Calculated properties

[PBEsol on HSE06 geometries] Si3N4/Al0.25Ga0.75N structure with polar interfaces, N vacancy (charge +1; 0.8 Å into the Al0.25Ga0.75N from the interface at the N face (000-1) of Al0.25Ga0.75N; nearest its centre are Si at 1.7 Å, Ga at 1.9 Å and Ga at 2.0 Å) in a stack (remark: atoms' shifts narrowly missed their lab check; one small model of the interface): defect-induced N 1s BE shift in the initial-state approximation (one atom, 3.0 Å from the defect center) = 0.34 eV, mean defect-induced chemical shift of the nitrogen 1s binding energy (initial state, 2 atoms at 3.1 Å from the defect centre) = 0.58 eV, defect-induced Ga 2p BE shift in the initial-state approximation (one atom, 3.1 Å from the defect center) = 0.43 eV, initial-state N 1s core-level binding-energy shift from the defect, 2-atom mean at 3.2 Å from the defect's centre, sort ranked 3rd highest in value of 3 there = 0.43 eV, initial-state N 1s binding-energy shift caused by the defect, mean over 2 atoms 3.2 Å from the defect's centre, the 2nd highest in value of 3 sorts there = 0.58 eV, initial-state N 1s core-level shift (CLS) in binding energy due to the defect for a single atom at 3.2 Å from its centre (highest in value of 3 inequivalent sites there) = 0.68 eV
[PBEsol on HSE06 geometries] fully strained Al0.25Ga0.75N on (0001) GaN, interstitial H (charge +1; 2.3 Å into the Al0.25Ga0.75N from the interface at the N face (000-1) of GaN; nearest its centre are H at 0.0 Å, N at 1.0 Å and Ga at 1.9 Å) in a stack (remark: atoms' shifts narrowly missed their lab check; one small model of the interface; the alloy is an ordered stand-in): defect-induced N 1s BE shift in the initial-state approximation (one atom, 1.0 Å from the defect center) = 0.74 eV, defect-induced Ga 2p BE shift in the initial-state approximation (one atom, 1.9 Å from the defect center) = 1.17 eV, defect-induced Al 2p BE shift in the initial-state approximation (one atom, 2.3 Å from the defect center) = 0.32 eV, mean defect-induced chemical shift of the gallium 2p binding energy (initial state, 2 atoms at 2.4 Å from the defect centre) = 0.36 eV, defect-induced N 1s BE shift in the initial-state approximation (one atom, 2.6 Å from the defect center) = 0.60 eV, mean defect-induced chemical shift of the nitrogen 1s binding energy (initial state, 2 atoms at 2.7 Å from the defect centre) = 0.59 eV
[PBEsol on HSE06 geometries] SiO2/Si3N4 interface, N vacancy (charge 0; spin moment 1 μB; 6.2 Å into the amorphous Si3N4 from the interface; nearest its centre are N at 1.0 Å, Si at 1.9 Å and Si at 2.1 Å) in a stack (remark: atoms' shifts narrowly missed their lab check; one small model of the interface): defect-induced N 1s BE shift in the initial-state approximation (one atom, 1.0 Å from the defect center) = -0.09 eV, defect-induced Si 2p BE shift in the initial-state approximation (one atom, 1.9 Å from the defect center) = -0.41 eV, defect-induced Si 2p BE shift in the initial-state approximation (one atom, 2.1 Å from the defect center) = -0.39 eV, defect-induced Si 2p BE shift in the initial-state approximation (one atom, 2.3 Å from the defect center) = -0.69 eV, defect-induced N 1s BE shift in the initial-state approximation (one atom, 2.3 Å from the defect center) = 0.55 eV, defect-induced N 1s BE shift in the initial-state approximation (one atom, 2.9 Å from the defect center) = -0.27 eV
[PBEsol on HSE06 geometries] Si3N4/GaN structure with polar interfaces, N vacancy (charge +3; 5.1 Å into the amorphous Si3N4 from the interface at the Ga face (0001) of GaN; nearest its centre are N at 2.6 Å, Si at 2.7 Å and N at 2.8 Å) in a stack (remark: atoms' shifts narrowly missed their lab check; one small model of the interface; includes a wider rearrangement of the stack; a lower structure may be missing): initial-state N 1s core-level shift (CLS) in binding energy due to the defect for a single atom at 3.0 Å from its centre (highest in value of 4 inequivalent sites there) = 1.11 eV, defect-induced Si 2p XPS binding energy shift in the initial-state approximation for an atom located 3.0 Å from the center of the defect, ranked 3rd of the 3 types there in descending order of value = 0.44 eV, defect-induced initial-state Si 2p binding-energy shift for one atom 3.0 Å from the defect center (2nd highest value among 3 site types at that distance) = 0.93 eV, initial-state Si 2p core-level shift (CLS) in binding energy due to the defect for a single atom at 3.0 Å from its centre (highest in value of 3 inequivalent sites there) = 1.53 eV, initial-state N 1s core-level shift (CLS) in binding energy due to the defect for a single atom at 3.1 Å from its centre (lower in value of 2 inequivalent sites there) = 0.83 eV, change in N 1s binding energy on introducing the defect (initial-state model, single atom, higher in value of 2 kinds of site 3.1 Å from the defect centre) = 0.90 eV
[PBEsol on r2SCAN geometries] m-phase HfO2(010) film between TiN(001) contacts, interstitial F (2.3 Å into the electrode from the electrode's outer plane; nearest its centre are F at 0.0 Å, Ti at 2.2 Å and Ti at 2.2 Å) in a stack (remark: atoms' shifts narrowly missed their lab check; one small model of the interface; the stack has a lower, rebuilt form; includes a wider rearrangement of the stack; atoms move off their sites): initial-state N 1s core-level shift (CLS) in binding energy due to the defect for a single atom at 2.9 Å from its centre (lower in value of 2 inequivalent sites there) = -0.10 eV, change in N 1s binding energy on introducing the defect (initial-state model, 2-atom average for the higher-valued of 2 kinds of site 2.9 Å from the defect centre) = 0.08 eV, defect-induced Ti 2p BE shift in the initial-state approximation (one atom, 2.9 Å from the defect center) = -0.09 eV, defect-induced N 1s BE shift in the initial-state approximation (one atom, 3.0 Å from the defect center) = 0.11 eV, mean defect-induced chemical shift of the nitrogen 1s binding energy (initial state, 2 atoms at 3.1 Å from the defect centre) = 0.00 eV
[PBEsol on HSE06 geometries] GaN(1-100)–SiO2 interface structure, N dangling bond (backed by three Ga) (charge -1; 0.8 Å into the GaN from the interface; nearest its centre are N at 0.0 Å, Ga at 1.8 Å and Ga at 1.8 Å) in a stack (remark: atoms' shifts narrowly missed their lab check; one small model of the interface): change in N 1s binding energy on introducing the defect (initial-state model, 2-atom average for the higher-valued of 2 kinds of site 3.2 Å from the defect centre) = -0.55 eV, defect-induced O 1s BE shift in the initial-state approximation (one atom, 3.2 Å from the defect center) = -0.71 eV, defect-induced N 1s BE shift in the initial-state approximation (one atom, 3.3 Å from the defect center) = -0.56 eV, defect-induced Ga 2p BE shift in the initial-state approximation (one atom, 3.3 Å from the defect center) = -0.51 eV, defect-induced O 1s BE shift in the initial-state approximation (one atom, 3.4 Å from the defect center) = -0.58 eV, defect-induced Ga 2p BE shift in the initial-state approximation (one atom, 3.6 Å from the defect center) = -0.48 eV